Simulation summary

transition-state theory on ωB97M-V//r²SCAN+rVV10 gives the reaction O-H* + BuCCH → O-(BuCCH·H)* (BuCCH = 1-hexyne) on amorphous HfO2 with 6.7 OH per nm² (1.19 nm² cell, gas at 10 Pa) (remark: r2SCAN+rVV10 missed its lab check on sticking probabilities; a lower path may exist; one patch of a glass that a learned potential made) a log10 of the rate constant of the reaction from the adsorbed state in s⁻¹ (250 °C) of -6.9.
r²SCAN on r²SCAN+rVV10 geometries predicts that a surface Al atom (bonded to 4 N, and to Al of the adsorbate; 1.1 Å below the adsorbate-free surface's top heavy atom) beside intact adsorbed AlCl3 on bare AlN(10-10) (coverage 1.08 per nm²) (remark: at best metastable, as a reacted form is lower) has a Bader charge of Al (ground state) of 2.39 e and a Bader charge of Al (with the core hole, counting its charge) of 2.67 e.
HSE06+D3(BJ)//r²SCAN+rVV10 predicts that the GaAs(110)-supported Cu_2 cluster (bare support) (lowest form found, unreacted with the surface) (remark: the same calculation in r2SCAN+rVV10 missed its lab check) has a binding energy per atom against isolated adatoms (positive if bound) of 0.61 eV, an energy to detach one atom as an isolated adatom of 1.23 eV and a binding energy per atom against free atoms (positive if bound) of 2.73 eV.
transition-state theory on RPBE//r²SCAN+rVV10 gives the reaction Si3H8(g) → SiH(SiH3)2* + H* (dissociative adsorption) at neighbouring atoms of two dimers in one row (bare Ge and bare Ge) on clean (001) surface of silicon with 2×1 periodicity (2.36 nm² cell) (remark: r2SCAN+rVV10 missed its lab check on barriers; a state with two lone dangling bonds may have a lower, spin-polarized form) a log10 of the rate of crossing the barrier in s⁻¹ (from the gas at 1 Torr, per free site, 400 °C) of -5.5, a log10 of the rate of crossing the barrier in s⁻¹ (from the gas at 1 Torr, per free site, 600 °C) of -4.1, a log10 of the rate of crossing the barrier in s⁻¹ (from the gas at 1 Torr, per free site, 800 °C) of -3.1 and a log10 of the rate of crossing the barrier in s⁻¹ (from the gas at 1 Torr, per free site, 1000 °C) of -2.5.